Computed values

Co(0001) without adsorbates, recoil ejection of Co from the surface, one run with a 7.9 eV kick on the outermost Co, bonded to the surface by 9 Co-Co bonds, 25° from the outward normal at a random open azimuth, 0.63 nm² surface cell at 0 K
functional: r2SCAN molecular dynamics
restoring force F acting on the recoiling Co atom at 104.24 fs: 1.25 eV/Å
restoring force F acting on the recoiling Co atom at 131.43 fs: 0.81 eV/Å
restoring force F acting on the recoiling Co atom at 169.38 fs: 0.38 eV/Å